Calculated properties

formula; space group; method; remark; E_form [eV per atom]; experiment
monoclinic ordered Hg0.5Zn0.5SnTe2; C2/m, #12; rev-vdW-DF2; doubtful: it includes the strain energy of another functional's geometry; -0.20; -
Cu2HgSiSe2S2; Fmm2; PET-MAD-S 1.6 (machine-learned potential); -; -0.43; -
monoclinic CsGaTe2; C2/c, #15; DFT (r2SCAN); -; -0.89; -
rhombohedral ordered In0.8Ga0.2As0.4P0.6; R3m, #160; DFT (LDA); -; -0.22; -
monoclinic In3Ga3P5Bi; Cm, #8; hybrid DFT (HSE06); -; -0.29; -
cubic La2InSi; Fm-3m, #225; SevenNet-0 (machine-learned potential); -; -0.48; -
trigonal SnMo4S3Se7; P3m1, #156; DFT (LDA); -; -0.46; -
trigonal GaAl5P5Sb; P3m1, #156; hybrid DFT (HSE06); doubtful: it includes the strain energy of another functional's geometry; -0.58; -
tetragonal ordered Cs0.5Rb0.5HBr2; I422, #97; vdW-DF3-opt2; -; -1.25; -
monoclinic Hg3PClI2; Pm, #6; hybrid DFT (HSE06); -; -0.40; -
Ti2Pt2GeSi; R3m; SCAN; doubtful: it includes the strain energy of another functional's geometry; -1.21; -
K2AuCuTe2; C2/m; DFT (r2SCAN); -; -0.73; -
YSnN2; R-3m; MS-PBEl; -; -0.37; -
monoclinic CsPdCl3; C2/m, #12; hybrid DFT (HSE06); -; -1.30; -
orthorhombic CuPSe; Pnma, #62; DFT (LDA); -; -0.14; -
monoclinic ordered Rb0.5Cs0.25K0.25AgTe; C2/m, #12; PET-OMAD-S (machine-learned potential); -; -0.59; -
tetragonal RhAg2Zn4; I4/mmm, #139; AM05; doubtful: it includes the strain energy of another functional's geometry; -0.08; -
rhombohedral Pt5Ag3; R-3m, #166; r2SCAN+D3(BJ); -; -0.05; -
CaPbScIn; F-43m; hybrid DFT (HSE06); -; -0.39; -
trigonal SrMgCu2Zn2; P-3m1, #164; PET-OMat-S (machine-learned potential); -; -0.19; -
orthorhombic La2Sc3P4As; Imm2, #44; MS0; -; -1.51; -
orthorhombic AgLaY; Cmcm, #63; DFT (PBEsol); -; -0.18; -
trigonal CsGaCdBr6; P312, #149; DFT (LDA); -; -1.31; -
tetragonal Cd3SSe2; I-4m2, #119; DFT (PBEsol); -; -0.59; -
rhombohedral ordered Hg0.4Zn0.6S0.6Se0.4; R3m, #160; DFT (LDA); doubtful: it includes the strain energy of another functional's geometry; -0.51; -
trigonal Au2In2Sb; P-3m1, #164; RPA@r2SCAN; -; -0.07; -
cubic SrPdF6; Fm-3m, #225; PET-MAD-S 1.6 (machine-learned potential); -; -2.52; -
monoclinic AlScO3; P2_1/m, #11; DFT (r2SCAN); -; -3.49; -
VS; P-6m2; RPA@r2SCAN; -; -1.06; VS (phase not stated): formation enthalpy = -188 kJ/mol (298 K)
CuAu-type copper indium telluride; -; r2SCAN+D3(BJ)-ATM; -; -0.34; CuInTe2 (I-42d): formation enthalpy = -107.1 kJ/mol
orthorhombic Ga2AlAsP4; Amm2, #38; MACE-MPA-0 (machine-learned potential); -; -0.24; -
V5Cu; Cmmm; hybrid DFT (HSE06); -; 0.10; -